Task: estimate the TASK result for a Si vacancy near the interface of SiO2 on Si(001) (model 3) (0.5 Å into the Si from interface 1, at a site bonded to 4 Si) (remark: one site in one model; one charge is only metastable; includes a wider rearrangement of the stack; its rebonding leaves an atom further out short of a bond; the same calculation in HSE06 missed its lab check).
Answer: thermodynamic transition level ε(0/-2) relative to the Si valence band maximum 1.79 eV and thermodynamic transition level ε(-1/-2) relative to the Si valence band maximum 1.68 eV

Task: estimate the TASK result for interstitial O near the interface of ZrO2/SiO2 on Si(001) (0.9 Å into the amorphous SiO2 from interface 1, the upper (001) face of Si against SiO2, bonded to 2 Si at charge +1, bonded to 2 Si at charge -2) (remark: one site in one model; a metastable level in HSE06; its rebonding leaves an atom further out short of a bond; the defect moves or rebonds away from this site; not converged with the cell's size; the same calculation in HSE06 missed its lab check).
Answer: thermodynamic transition level ε(0/-1) relative to the Si valence band maximum 0.64 eV

Task: estimate the r2SCAN meta-GGA result for interstitial C near the interface of HfO2/SiO2 on Si(001) (model 2) (0.1 Å into the amorphous SiO2 from interface 3, the second interface of SiO2 with HfO2, bonded to 2 O + 1 Si at charge +2, bonded to 1 Hf + 1 O + 1 Si at charge -1) (remark: one site in one model; includes a wider rearrangement of the stack; not converged with the cell's size; the same calculation in HSE06 missed its lab check).
Answer: thermodynamic transition level ε(+2/0) relative to the Si valence band maximum 0.28 eV

Q: What does r2SCAN meta-GGA give for near-interface N vacancy in Si2N2O/Si(001) (0.2 Å on the Si side of interface 1, site bonded to 3 Si atoms) (remark: one site in one model; the defect moves or rebonds away from this site; the same calculation in HSE06 missed its lab check)?
A: The thermodynamic transition level ε(+1/0) relative to the Si valence band maximum is 0.34 eV.

Task: estimate the TASK result for N occupying a lattice site of Si with additional H near the interface between a film of HfO2 and its Si(001) substrate (1.8 Å inside the Si from interface 1, where its top (001) surface meets HfO2) (remark: one site in one model; one charge is only metastable; the passivant doesn't stay bonded at the defect; includes a wider rearrangement of the stack; the same calculation in HSE06 missed its lab check).
Answer: thermodynamic transition level ε(+2/+1) relative to the Si valence band maximum -0.17 eV

Q: What does HISS give for interstitial H near the interface of Hf0.5Zr0.5O2/SiO2 on Si(001) (2.3 Å into the amorphous Hf0.5Zr0.5O2 from interface 2, the first interface of SiO2 with Hf0.5Zr0.5O2, bonded to 1 O at charge +1, bonded to 2 Hf at charge -1) (remark: one site in one model; a metastable level in HSE06; includes a wider rearrangement of the stack; the H stays a proton, with its electrons on the stack's own atoms; the same calculation in HSE06 missed its lab check)?
A: The thermodynamic transition level ε(0/-1) relative to the Si valence band maximum is 0.32 eV.

Q: What does r2SCAN meta-GGA give for a Si vacancy with added 3 H near the interface of Si3N4 on Si(001) (3.8 Å into the Si from interface 1) (remark: one site in one model; the same calculation in HSE06 missed its lab check)?
A: The thermodynamic transition level ε(+1/0) relative to the Si valence band maximum is 0.09 eV and the thermodynamic transition level ε(0/-1) relative to the Si valence band maximum is 0.65 eV.

Task: estimate the HISS result for a Si vacancy near the interface of Si4O5N2 on Si(001) (3.4 Å into the Si from interface 1, at a site bonded to 4 Si) (remark: one site in one model; one charge is only metastable; the defect moves or rebonds away from this site; a nearby site is lower; a lower state of another sort isn't counted; not converged with the cell's size; the same calculation in HSE06 missed its lab check).
Answer: thermodynamic transition level ε(-2/-3) relative to the Si valence band maximum 1.76 eV

Q: What does HISS give for a silicon vacancy close to the Si(001)/Al2O3 interface (4.6 Å into the Si from interface 2, the lower (001) face of Si against Al2O3, at a site bonded to 4 Si) (remark: one site in one model; a nearby site is lower; a lower state of another sort isn't counted; the same calculation in HSE06 missed its lab check)?
A: The thermodynamic transition level ε(0/-1) relative to the Si valence band maximum is 0.93 eV.